Relaxed structures from a DFT study of randomly placed Ge atoms on Rh sites in Rh (Fm-3m); 12.0 per 100 lattice sites

They can include metastable forms, forms that only their symmetry keeps from distorting, and reference structures, such as a clean host or a free molecule. Many lattices were held, and may come from another functional. Learned potentials proposed many of the starting structures, and made any amorphous part.

A periodic cell (25 Ge and 183 Rh atoms), relaxed in PBEsol with the lattice free:
208
Lattice="3.7838 -9.5069 9.4538 3.7612 -7.6058 -11.3357 13.2071 5.7042 0.0144" pbc="T T T"
Rh 5.627 -7.583 -9.485
Rh 16.924 -3.809 -9.463
Rh 15.017 -1.98 -9.467
Ge 7.657 -5.782 -9.424
Rh 11.31 -5.843 -9.448
Rh 9.75 -3.668 -9.449
Rh 12.909 -3.731 -9.358
Ge 5.624 -9.54 -7.78
Rh 5.678 -5.657 -7.67
Rh 3.761 -7.6 -7.58
Rh 11.298 -7.627 -7.555
Rh 9.443 -5.717 -7.566
Rh 16.957 -5.725 -7.559
Rh 7.581 -3.817 -7.611
Rh 9.401 -9.512 -7.536
Rh 7.488 -7.666 -7.504
Rh 13.193 -5.715 -7.542
Rh 15.078 -3.806 -7.527
Rh 13.213 -1.876 -7.514
Rh 15.086 -0.003 -7.538
Ge 11.284 -3.905 -7.397
Rh 7.491 -9.58 -5.685
Rh 11.308 -9.493 -5.679
Ge 5.645 -7.628 -5.741
Rh 9.408 -7.628 -5.662
Rh 13.196 -7.598 -5.654
Rh 3.843 -5.735 -5.665
Rh 7.505 -5.691 -5.698
Rh 15.096 -5.717 -5.665
Ge 1.906 -3.832 -5.678
Rh 5.667 -3.785 -5.713
Rh 13.222 -3.818 -5.651
Rh 17.094 -3.821 -5.742
Rh 13.223 -0.009 -5.656
Ge 5.663 -11.515 -5.552
Rh 9.427 -11.414 -5.639
Rh 16.973 -7.589 -5.625
Rh 11.309 -5.76 -5.623
Rh 9.414 -3.804 -5.645
Rh 7.538 -1.926 -5.647
Rh 11.317 -1.9 -5.63
Rh 15.114 -1.897 -5.649
Rh 7.6 -0.007 -3.871
Rh 11.317 -11.383 -3.763
Rh 15.079 -11.39 -3.805
Rh 9.419 -9.494 -3.779
Rh 13.193 -9.501 -3.775
Rh 3.818 -7.624 -3.79
Rh 7.497 -7.588 -3.849
Rh 15.082 -7.593 -3.778
Ge 5.646 -5.705 -3.772
Rh 9.39 -5.724 -3.792
Rh 13.21 -5.7 -3.765
Rh 16.976 -5.696 -3.76
Rh 3.778 -3.805 -3.795
Rh 11.323 -3.798 -3.788
Rh 15.115 -3.803 -3.772
Rh 5.624 -1.863 -3.824
Rh 13.201 -1.914 -3.764
Rh 11.334 -0.023 -3.767
Rh 15.112 -0.011 -3.769
Rh 13.24 1.902 -3.775
Rh 9.469 -13.3 -3.716
Rh 7.571 -11.417 -3.745
Rh 5.661 -9.531 -3.732
Rh 16.978 -9.499 -3.742
Rh 11.314 -7.61 -3.748
Rh 18.87 -7.627 -3.716
Rh 7.406 -3.805 -3.656
Rh 9.358 -1.961 -3.658
Ge 15.084 -13.39 -2.009
Ge 9.531 -3.954 -1.972
Ge 7.413 -1.768 -2.009
Rh 9.415 -15.198 -1.863
Rh 7.551 -13.283 -1.864
Rh 16.914 -11.455 -1.906
Rh 5.656 -11.391 -1.867
Rh 9.475 -11.393 -1.875
Rh 13.177 -11.369 -1.894
Ge 7.573 -9.503 -1.876
Rh 11.296 -9.484 -1.883
Rh 15.084 -9.47 -1.89
Ge 18.824 -9.527 -1.862
Rh 5.661 -7.654 -1.852
Rh 9.426 -7.621 -1.881
Rh 13.224 -7.613 -1.874
Rh 16.947 -7.577 -1.874
Rh 7.518 -5.791 -1.881
Rh 3.798 -5.695 -1.924
Rh 11.348 -5.726 -1.881
Ge 15.081 -5.694 -1.867
Rh 1.894 -3.834 -1.892
Rh 13.21 -3.817 -1.877
Rh 16.965 -3.8 -1.872
Rh 3.764 -1.913 -1.892
Rh 15.09 -1.921 -1.866
Rh 5.611 0.014 -1.89
Rh 13.221 -0.011 -1.875
Ge 9.532 0.162 -1.926
Rh 11.35 1.925 -1.889
Rh 13.211 3.794 -1.856
Ge 5.538 -3.811 -1.757
Rh 11.219 -1.895 -1.794
Rh 11.323 -13.381 -1.726
Rh 7.698 -3.639 -0.249
Rh 7.704 -0.126 -0.145
Rh 7.504 -15.248 -0.015
Ge 9.344 -13.205 0.039
Rh 7.524 -11.373 0.012
Rh 11.372 -11.382 0.017
Ge 15.128 -11.176 0.029
Rh 5.621 -9.503 0.041
Rh 9.436 -9.515 0.04
Rh 13.188 -9.476 0.037
Rh 17.035 -9.485 -0.001
Ge 3.784 -7.575 0.009
Rh 7.55 -7.61 0.026
Rh 11.315 -7.589 0.033
Rh 15.077 -7.612 0.034
Rh 18.88 -7.574 0.014
Rh 5.692 -5.718 0.013
Rh 9.436 -5.717 0.024
Rh 13.211 -5.716 0.022
Rh 16.958 -5.706 0.03
Rh 3.738 -3.824 0.03
Rh 11.358 -3.824 0.033
Rh 15.077 -3.782 0.049
Rh 1.892 -1.91 -0.005
Rh 5.661 -1.907 0.003
Rh 13.197 -1.908 0.01
Rh 3.775 -0.012 0
Rh 11.346 0.011 0.03
Rh 15.093 -0.039 0.002
Rh 5.695 1.892 0
Rh 9.435 1.939 0.032
Rh 13.217 1.892 0.018
Ge 11.267 3.783 0.02
Rh 13.204 5.695 0.006
Ge 9.547 -1.919 0.229
Rh 7.522 -13.318 1.91
Rh 5.66 -11.388 1.903
Rh 9.446 -11.408 1.887
Rh 13.186 -11.394 1.932
Rh 7.558 -9.505 1.908
Rh 11.335 -9.491 1.932
Rh 5.649 -7.608 1.897
Rh 9.433 -7.6 1.924
Rh 13.204 -7.594 1.926
Rh 17.002 -7.602 1.893
Rh 3.779 -5.701 1.897
Rh 7.546 -5.682 1.885
Rh 11.296 -5.698 1.927
Rh 15.099 -5.711 1.913
Rh 1.88 -3.841 1.89
Rh 5.678 -3.802 1.868
Rh 9.425 -3.81 1.912
Rh 13.209 -3.823 1.93
Rh 16.96 -3.793 1.911
Rh 3.781 -1.911 1.883
Rh 7.535 -1.919 1.9
Rh 11.377 -1.908 1.946
Rh 15.091 -1.887 1.928
Rh 5.674 -0.029 1.88
Rh 9.454 0.016 1.91
Rh 13.215 0.016 1.912
Rh 11.302 1.925 1.903
Rh 15.103 -9.486 1.952
Rh 7.512 -11.411 3.775
Rh 5.641 -9.513 3.772
Rh 9.423 -9.478 3.781
Ge 13.24 -9.53 3.768
Rh 3.793 -7.577 3.79
Rh 7.521 -7.582 3.783
Rh 11.289 -7.552 3.812
Rh 15.118 -7.59 3.809
Rh 5.68 -5.701 3.77
Rh 9.445 -5.717 3.837
Rh 13.2 -5.659 3.838
Rh 16.984 -5.711 3.794
Rh 3.783 -3.81 3.779
Rh 7.543 -3.816 3.764
Rh 11.329 -3.801 3.815
Rh 15.116 -3.784 3.79
Rh 9.431 -1.902 3.784
Rh 13.231 -1.898 3.839
Rh 11.335 -0.027 3.796
Rh 15.101 0.009 3.81
Rh 13.246 -7.623 5.642
Rh 5.655 -11.4 5.688
Rh 7.508 -9.522 5.675
Ge 9.309 -7.703 5.671
Rh 5.668 -7.604 5.688
Rh 3.824 -5.694 5.693
Rh 7.53 -5.673 5.687
Ge 11.298 -5.692 5.692
Rh 15.145 -5.725 5.676
Rh 9.411 -3.788 5.675
Ge 17.009 -3.792 5.698
Ge 13.311 -3.687 5.71
Rh 11.308 -1.889 5.676
Rh 15.146 -1.845 5.701
Rh 11.262 -7.606 7.457
Rh 13.202 -5.703 7.487
Rh 5.649 -9.504 7.58
Rh 3.796 -7.588 7.587
Rh 7.535 -7.592 7.601
Rh 9.398 -5.691 7.57
Rh 15.127 -3.798 7.555

A periodic cell (25 Ge and 183 Rh atoms), relaxed in PBEsol with the lattice free:
208
Lattice="3.7829 -7.5809 -11.3732 -11.3536 3.7839 -7.5793 7.5588 11.347 -3.7769" pbc="T T T"
Rh 0.004 5.693 -20.853
Rh -1.909 3.783 -20.833
Rh -5.671 -1.922 -18.96
Rh -3.799 -0.019 -18.951
Rh -1.947 1.867 -18.987
Rh -3.795 3.779 -18.957
Rh -0.012 3.798 -18.967
Rh 5.634 5.667 -18.956
Rh -1.893 5.655 -18.937
Rh 1.907 5.651 -18.928
Rh -0.001 7.554 -18.937
Ge -0.162 1.88 -17.225
Rh -7.597 -1.963 -17.089
Rh -3.799 -1.901 -17.077
Rh -5.684 -0.023 -17.061
Rh -1.922 -0.032 -17.073
Rh 3.78 1.86 -17.053
Ge 3.761 5.636 -17.064
Rh 0.002 5.661 -17.055
Rh -1.89 7.555 -17.064
Rh -5.669 -3.802 -17.049
Rh -3.786 1.877 -17.037
Rh -1.897 3.774 -17.044
Rh 5.649 3.811 -17.042
Rh -3.816 5.69 -17.04
Rh 1.909 7.542 -17.046
Rh -0.004 9.451 -17.046
Rh 1.683 3.554 -16.883
Rh 0.187 0.166 -15.401
Rh -3.773 -3.778 -15.171
Rh -5.676 -1.899 -15.177
Rh -1.879 -1.869 -15.175
Rh 1.881 -1.923 -15.163
Rh -7.549 -0.025 -15.188
Rh -3.778 -0.025 -15.165
Rh 3.802 0.005 -15.16
Rh -5.676 1.872 -15.155
Rh -1.911 1.891 -15.194
Rh 5.677 1.886 -15.166
Rh -3.787 3.776 -15.16
Rh 3.786 3.798 -15.163
Rh -1.925 5.701 -15.158
Rh 1.91 5.669 -15.184
Rh 0.017 7.538 -15.154
Rh -1.877 9.425 -15.165
Rh 1.879 9.449 -15.167
Rh -0.031 -3.766 -15.132
Rh 7.547 3.8 -15.125
Ge -0.104 3.948 -15.056
Rh -5.67 5.667 -15.141
Rh 5.659 5.695 -15.129
Rh -3.783 7.589 -15.147
Rh 3.782 7.597 -15.143
Ge 2.029 1.876 -15.021
Rh -0.009 1.908 -13.355
Rh -1.916 -3.789 -13.28
Rh 1.859 -3.807 -13.258
Rh -3.779 -1.892 -13.291
Ge -0.033 -1.865 -13.294
Ge 3.79 -1.896 -13.265
Rh 1.88 -0.073 -13.282
Rh -9.422 -0.001 -13.286
Rh -5.68 -0.018 -13.282
Rh -1.856 -0.016 -13.293
Rh -7.561 1.883 -13.271
Rh -3.79 1.871 -13.281
Rh 3.839 1.876 -13.254
Rh -5.665 3.777 -13.257
Rh 1.896 3.805 -13.282
Rh -3.797 5.695 -13.29
Rh 3.746 5.665 -13.262
Rh -5.675 7.578 -13.257
Rh 5.648 7.584 -13.25
Rh -3.785 9.463 -13.253
Rh -0.008 9.452 -13.274
Rh -0.022 -5.684 -13.24
Rh 5.664 -0.022 -13.229
Rh 7.538 1.897 -13.244
Rh -1.933 3.769 -13.249
Rh 5.656 3.777 -13.241
Ge 9.337 3.796 -13.174
Rh -0.002 5.71 -13.209
Rh 7.497 5.74 -13.198
Ge 1.885 7.543 -13.243
Rh -1.891 7.58 -13.248
Rh 3.744 9.434 -13.248
Rh -1.888 11.338 -13.247
Ge 1.967 1.872 -11.463
Rh -0.023 -3.764 -11.366
Rh 3.777 -3.801 -11.388
Rh -1.897 -1.892 -11.381
Rh -7.561 -0.015 -11.364
Rh -3.782 -0.016 -11.403
Rh 0.02 0.039 -11.393
Rh 3.793 -0.003 -11.359
Rh -9.433 1.882 -11.363
Rh -5.668 1.871 -11.382
Rh -1.92 1.876 -11.4
Rh 0.021 3.693 -11.43
Rh -7.558 3.775 -11.375
Rh -3.78 3.778 -11.363
Ge 5.555 5.583 -11.354
Rh -5.68 5.665 -11.381
Rh -1.899 5.662 -11.395
Rh 9.45 5.672 -11.355
Rh -3.784 7.546 -11.358
Rh 3.777 7.558 -11.364
Ge 7.662 7.671 -11.365
Rh -1.909 9.472 -11.357
Rh 1.873 9.476 -11.369
Rh 0.008 11.328 -11.356
Rh -1.907 13.199 -11.367
Rh 1.873 -5.668 -11.346
Rh 1.907 -1.903 -11.346
Rh 5.685 -1.917 -11.347
Rh 5.679 1.893 -11.323
Rh 3.716 3.771 -11.324
Rh 7.552 3.771 -11.34
Rh 1.829 5.671 -11.263
Rh -0.025 7.603 -11.34
Rh -5.674 9.45 -11.334
Rh -3.808 11.354 -11.341
Ge -0.115 5.677 -9.573
Rh 1.902 -3.779 -9.484
Rh 0.009 -1.866 -9.484
Rh 3.794 -1.895 -9.47
Rh -5.673 0 -9.5
Rh -1.93 -0.03 -9.488
Rh 1.881 0.017 -9.505
Rh 5.68 -0.005 -9.469
Ge -0.1 1.749 -9.463
Rh -7.566 1.899 -9.469
Ge -3.77 1.886 -9.5
Rh -9.471 3.74 -9.48
Rh -5.665 3.78 -9.493
Rh -1.82 3.758 -9.47
Rh -7.569 5.654 -9.47
Rh -3.78 5.662 -9.492
Rh 7.555 5.656 -9.515
Rh -5.679 7.53 -9.47
Rh 5.667 7.511 -9.511
Rh -1.921 7.589 -9.465
Rh -3.794 9.465 -9.455
Rh -0.014 9.467 -9.471
Rh 3.784 9.478 -9.466
Rh -0.016 13.242 -9.469
Rh 3.768 1.895 -9.441
Rh 1.68 3.72 -9.355
Rh 5.641 3.78 -9.443
Rh 3.745 5.652 -9.407
Ge 2.044 7.633 -9.416
Rh -1.888 11.35 -9.447
Rh 1.881 11.354 -9.446
Ge -11.284 3.724 -7.699
Rh 0.103 7.504 -7.691
Ge 7.703 7.455 -7.663
Rh -1.885 -1.89 -7.573
Rh 1.93 -1.866 -7.58
Rh -3.785 -0.033 -7.582
Rh 0.005 0.007 -7.568
Ge 3.795 -0.014 -7.568
Rh -5.667 1.852 -7.59
Rh -1.896 1.887 -7.579
Ge -7.55 3.762 -7.581
Rh -3.772 3.766 -7.613
Rh 3.763 3.765 -7.58
Rh -1.884 5.621 -7.609
Rh -5.674 5.662 -7.579
Rh -3.788 7.546 -7.59
Rh 1.901 9.482 -7.551
Ge 5.567 9.589 -7.641
Rh 3.757 11.386 -7.551
Rh 1.941 1.851 -7.52
Rh 1.916 5.645 -7.527
Rh 5.711 5.702 -7.549
Rh 3.889 7.628 -7.497
Rh -1.908 9.397 -7.535
Rh -0.048 11.321 -7.525
Ge 0.001 3.785 -7.365
Rh 7.382 9.243 -5.876
Ge -1.755 7.413 -5.831
Rh -1.881 0.033 -5.7
Rh 1.879 -0.031 -5.655
Ge -3.797 1.912 -5.659
Rh 0 1.876 -5.665
Rh 3.806 1.883 -5.653
Rh -5.676 3.782 -5.702
Rh -1.935 3.785 -5.654
Rh 3.789 5.643 -5.657
Rh -3.807 5.668 -5.709
Rh 1.91 7.564 -5.683
Rh -0.034 -1.925 -5.62
Rh 1.93 3.746 -5.61
Rh 0.035 5.662 -5.649
Rh 3.767 9.491 -5.619
Rh 5.661 11.369 -5.645
Ge 5.576 7.508 -5.506
Rh -0.013 -0.002 -3.77
Rh -1.91 1.898 -3.776
Ge 1.872 1.868 -3.775
Rh -0.011 3.792 -3.776
Rh 3.805 3.778 -3.754
Rh 1.911 5.672 -3.766
Rh 3.753 7.577 -3.755
Rh 5.696 9.538 -3.723
Rh 0.003 1.896 -1.889
Rh 1.898 3.772 -1.881
Rh 3.771 5.666 -1.898

A periodic cell (25 Ge and 183 Rh atoms), relaxed in PBEsol with the lattice free:
208
Lattice="0.0265 7.5577 11.3413 -0.0172 -11.3723 7.5847 15.1451 0.0322 0.0138" pbc="T T T"
Rh 3.794 0.019 0.025
Rh 11.32 0.019 0.018
Rh 3.795 -1.876 1.884
Ge 7.467 -1.802 1.902
Ge 11.477 -1.793 1.92
Rh 15.137 -1.815 1.877
Rh 1.869 -0.003 1.893
Rh 5.702 0.038 1.9
Rh 9.465 0.085 1.902
Rh 13.254 0.058 1.908
Ge 0.082 -3.713 3.565
Rh 9.467 -1.949 3.632
Rh 5.683 -5.665 3.792
Rh 9.458 -5.692 3.828
Rh 3.766 -3.799 3.777
Rh 7.571 -3.784 3.78
Rh 11.383 -3.755 3.818
Rh 1.918 -1.887 3.762
Rh 5.66 -1.882 3.808
Rh 13.283 -1.867 3.828
Rh 0.003 -0.021 3.8
Rh 3.806 0.012 3.778
Rh 7.58 0.037 3.774
Rh 11.366 0.019 3.799
Rh 1.906 1.892 3.823
Rh 5.68 1.902 3.804
Rh 9.479 1.916 3.814
Rh 13.251 1.911 3.812
Rh 13.524 -3.894 5.499
Rh 1.749 -3.779 5.591
Rh 9.478 -3.771 5.648
Rh 7.608 -1.863 5.625
Rh 9.454 -7.558 5.726
Rh 13.183 -7.605 5.688
Rh 5.677 -7.547 5.722
Ge 0.111 -5.699 5.723
Rh 3.769 -5.669 5.695
Rh 7.548 -5.67 5.705
Rh 11.391 -5.677 5.691
Rh 5.65 -3.782 5.661
Rh 3.772 -1.892 5.683
Rh 11.377 -1.894 5.666
Rh 1.903 -0.02 5.668
Rh 5.68 0.001 5.678
Rh 9.492 -0.002 5.663
Rh 13.241 0.043 5.715
Rh 3.811 1.913 5.676
Rh 7.589 1.884 5.685
Rh 11.357 1.921 5.703
Rh 15.128 1.907 5.676
Rh 1.928 3.75 5.731
Rh 9.478 3.804 5.692
Rh 13.281 3.8 5.704
Rh 1.796 -7.548 5.77
Ge 15.124 -1.733 5.825
Rh 13.362 -5.711 7.514
Ge 7.568 -3.676 7.453
Rh 1.889 -1.89 7.541
Rh 5.693 -1.878 7.531
Ge 1.905 1.789 7.488
Rh 7.557 -11.333 7.588
Rh 1.871 -9.473 7.59
Rh 5.651 -9.465 7.575
Rh 13.191 -9.473 7.607
Rh 9.439 -9.434 7.591
Ge 15.008 -7.724 7.606
Rh 3.758 -7.55 7.577
Rh 7.541 -7.517 7.645
Rh 11.361 -7.525 7.613
Rh 5.675 -5.667 7.601
Rh 1.924 -5.623 7.589
Rh 9.448 -5.639 7.569
Rh 0.022 -3.809 7.647
Rh 3.805 -3.76 7.592
Rh 11.39 -3.801 7.553
Rh 9.484 -1.89 7.56
Rh 13.247 -1.927 7.556
Rh 3.8 0.004 7.563
Rh 7.58 0.001 7.566
Ge 11.367 0.003 7.576
Rh 5.696 1.889 7.57
Rh 9.467 1.904 7.57
Rh 13.249 1.938 7.585
Rh 0.044 3.725 7.605
Rh 7.567 3.79 7.566
Rh 11.366 3.809 7.57
Ge 3.905 3.897 7.57
Rh 0.008 0.08 7.668
Rh 5.755 -3.824 9.436
Rh 9.468 -0.014 9.448
Rh 3.773 1.893 9.423
Rh 1.942 3.775 9.409
Rh 0.025 5.666 9.445
Rh 0.017 -9.474 9.49
Rh 3.757 -9.496 9.488
Rh 7.544 -9.442 9.496
Rh 11.354 -9.438 9.511
Ge 1.974 -7.675 9.49
Ge 5.576 -7.674 9.48
Rh 9.445 -7.584 9.495
Rh 13.245 -7.574 9.524
Rh 0.111 -5.796 9.472
Rh 3.772 -5.653 9.503
Ge 11.401 -5.681 9.459
Rh 1.906 -3.782 9.476
Rh 9.497 -3.79 9.451
Rh 13.264 -3.82 9.46
Ge 3.821 -1.916 9.463
Rh 7.575 -1.904 9.456
Rh 11.372 -1.933 9.488
Rh 15.136 -1.887 9.484
Rh 1.915 -0.049 9.482
Rh 5.696 -0.004 9.455
Rh 13.201 -0.021 9.452
Rh 7.577 1.894 9.459
Rh 11.359 1.904 9.458
Rh 5.698 3.783 9.465
Rh 9.461 3.797 9.473
Rh 13.243 3.818 9.475
Rh 3.821 5.697 9.465
Rh 7.594 5.686 9.485
Rh 11.35 5.688 9.477
Ge 7.67 -5.667 9.56
Ge 15.072 1.931 9.585
Rh 5.692 -5.732 11.32
Rh 5.692 -1.898 11.345
Rh 7.566 -0.012 11.349
Rh 11.349 0.005 11.335
Rh 15.133 -0.004 11.34
Rh 1.91 1.905 11.303
Rh 9.461 1.871 11.313
Rh 3.825 3.775 11.311
Rh 1.927 5.674 11.332
Rh 13.268 5.716 11.338
Rh 3.752 -7.555 11.409
Rh 7.579 -7.571 11.399
Rh 11.342 -7.561 11.384
Rh 15.131 -7.555 11.411
Rh 9.486 -5.674 11.401
Rh 13.272 -5.69 11.384
Rh 0.008 -3.822 11.369
Rh 3.826 -3.769 11.375
Rh 7.583 -3.779 11.374
Rh 11.371 -3.806 11.39
Rh 1.895 -1.907 11.379
Ge 9.457 -1.9 11.355
Ge 13.276 -1.92 11.359
Rh 3.798 0.004 11.358
Rh 5.685 1.886 11.35
Rh 13.241 1.894 11.359
Rh 7.605 3.784 11.371
Rh 11.337 3.795 11.37
Rh 15.143 3.821 11.369
Rh 5.695 5.689 11.352
Ge 1.9 -5.601 11.503
Rh 9.473 5.646 11.482
Rh 3.808 -1.872 13.248
Rh 11.336 -1.894 13.248
Ge 1.786 0.018 13.152
Rh 13.242 -0.043 13.213
Rh 3.817 1.878 13.224
Rh 7.55 1.862 13.236
Rh 11.351 1.872 13.226
Rh 15.133 1.936 13.239
Rh 1.956 3.768 13.198
Rh 5.707 3.785 13.237
Rh 13.252 3.803 13.217
Rh 5.686 -7.572 13.263
Rh 0.004 -5.702 13.29
Rh 3.818 -5.666 13.287
Rh 7.555 -5.667 13.263
Rh 11.366 -5.672 13.275
Rh 1.912 -3.764 13.28
Rh 5.694 -3.781 13.253
Rh 9.469 -3.797 13.268
Rh 13.236 -3.788 13.254
Rh 7.585 -1.888 13.263
Rh 15.119 -1.894 13.278
Rh 5.68 -0.013 13.256
Rh 9.46 -0.005 13.257
Ge 9.479 3.601 13.257
Ge 13.102 1.8 15.037
Rh 15.136 -3.771 15.14
Rh 13.268 -1.905 15.144
Rh 1.924 -1.77 15.1
Rh 11.313 -0.055 15.14
Rh 1.979 1.798 15.077
Rh 1.878 -5.692 15.152
Rh 9.451 -5.681 15.166
Rh 13.229 -5.677 15.177
Rh 5.737 -5.648 15.171
Rh 3.773 -3.766 15.158
Rh 7.595 -3.776 15.17
Ge 11.369 -3.782 15.167
Rh 5.691 -1.912 15.152
Rh 9.437 -1.923 15.158
Ge 3.862 -0.011 15.247
Rh 7.564 -0.008 15.155
Rh 15.073 0.084 15.215
Ge 1.908 -3.767 17.003
Rh 5.68 -3.794 17.047
Rh 11.345 -1.914 17.038
Rh 15.138 -1.911 17.011
Rh 9.47 -3.806 17.073
Rh 13.255 -3.789 17.065
Rh 3.795 -1.91 17.058
Rh 7.579 -1.883 17.052
Rh 0.02 -3.792 18.906
